Calculated properties

Within HSE06, Cd2As2O7 [Fd-3m, cubic] is found to have a calculated smallest direct band-gap energy E_g,dir of 0.93 eV, a ρ_calc of 6.97 g cm⁻³ and an E_compound − E_competing phases of 150 meV/atom.
Within HSE06, Na3BP2 [P21/c, monoclinic] is found to have a calculated smallest direct band-gap energy E_g,dir of 2.78 eV.